HSE06 gives CdHg2ZnTe4 [P-4m2] an enthalpy of formation of -0.43 eV per atom.